{"formula": "PtCoO2(0001)/CaUO4(01-12)", "xc": "r2SCAN+rVV10 with HSE06 band edges", "remark": "this method failed a lab check: a barrier's change between two metals on one substrate", "Schottky barrier height for electrons [eV]": 0.50, "Schottky barrier height for holes [eV]": 3.09}
{"formula": "interface between Re(0001) and Zr-terminated CaZrO3(010)", "xc": "r2SCAN+rVV10 with HSE06 band edges", "Schottky barrier height for electrons [eV]": 2.14}
{"formula": "Pt(001) on SiO2(100) (rutile structure)", "xc": "r2SCAN+rVV10 with HSE06 band edges", "Schottky barrier height for electrons [eV]": 3.13, "experimental value": "Pt on SiO2 (amorphous): Schottky barrier for electrons = 4.5 eV (film, metal-SiO2-Si(100) tunnel diodes, oxide 2-4 nm, mean value, C-V curves)"}
{"formula": "Ni2Si(100)/Ca2Al2O5(110)", "xc": "r2SCAN+rVV10 with HSE06 band edges", "remark": "this method failed a lab check: a barrier's change between two metals on one substrate", "Schottky barrier height for electrons [eV]": 2.90, "Schottky barrier height for holes [eV]": 2.39}